Crystal	Symmetry	System	Method	Result
YScGa4	Imm2	(103) surface	r2SCAN meta-GGA	E_surf 1.1 J/m²
Tl3(SeO4)2	R-3m, no. 166	-	r²SCAN+rVV10	bulk modulus 46 GPa